## half-OH, half-H terminated Si(100)-(2×1) surface (one of each per dimer, every OH on the same side of the row), etch step (*Si)2(*SiH)Si(OH) + HCl(g) → (*Si)2SiCl(OH) + *SiH2 (HCl breaking the Si-Si dimer bond), surface area of 1.18 nm² per cell
r2SCAN+rVV10 results
bond length of the newly formed Si–Cl bond in the product state: 2.10 Å
bond length of the newly formed Si–H bond in the product state: 1.48 Å